DFT results

With PBEsol, we obtain for Fe3Co5Pt in Imm2 a density of electronic states g(E) within roughly 0.4 eV on either side of the Fermi level of 1.213 states/eV per atom, a spin polarization around the Fermi energy of -37.87 % and a maximum local spin moment of 2.549 μ_B. With r2SCAN, we obtain for a Ge substitutional on Si (Ge_Si) (8-fold site) in ScRh3Si7 in R-3c (sublattice concentration 1/28) a density of electronic states g(E) within roughly 0.4 eV on either side of the Fermi level of 0.194 states/eV per atom. Calculations on a neutral Al vacancy (site 3 of 6) in PtNiCu2Al6 in P3m1 (30-atom cell) with PBEsol yield a density of electronic states g(E) within roughly 0.4 eV on either side of the Fermi level of 0.235 states/eV per atom. With r2SCAN, we obtain for RbCuTe3 in C2/c a density of electronic states g(E) within roughly 0.4 eV on either side of the Fermi level of 0.344 states/eV per atom. With r²SCAN+SOC, we obtain for a neutral C interstitial defect (C_i) in B2 YIn (32-atom simulation cell) a density of electronic states g(E) within roughly 0.4 eV on either side of the Fermi level of 0.504 states/eV per atom. Calculations on Cs2Ru4AsP3 in Amm2 with r2SCAN yield a density of electronic states g(E) within roughly 0.4 eV on either side of the Fermi level of 0.468 states/eV per atom, a G_H of 31.09 GPa, a Young's modulus E in the Hill approximation of 78.10 GPa, a ΔE_mix vs. I4/mmm CsRu2As2 and I4/mmm CsRu2P2 of -3.054 meV atom⁻¹, a ν_H of 0.256 and a longitudinal wave velocity of the polycrystalline aggregate of 3.990 km s⁻¹. With PBEsol, we obtain for TiNbMo6 in P4/mmm a density of electronic states g(E) within roughly 0.4 eV on either side of the Fermi level of 0.637 states/eV per atom. Calculations on a P substitutional on S (P_S) in Y5Se5S2 in C2/m (sublattice concentration 1/6) with PBEsol yield a density of electronic states g(E) within roughly 0.4 eV on either side of the Fermi level of 0.146 states/eV per atom.